## barium iron tantalate in Fm$\bar{3}$m
PBE0 results
remark: not the ground state
largest on-site spin moment: 4.217 μB

## ordered Cs$_{0.5}$Rb$_{0.5}$AgS in P4mm
PET-MAD-S 1.6 (machine-learned potential) results
C$_{44}$: 11.31 GPa
isotropic Poisson ratio (VRH): 0.281
longitudinal sound speed in the polycrystalline material: 2.821 km/s
v$_{t}$ (polycrystal): 1.557 km/s
Debye temperature derived from elastic moduli: 172.4 K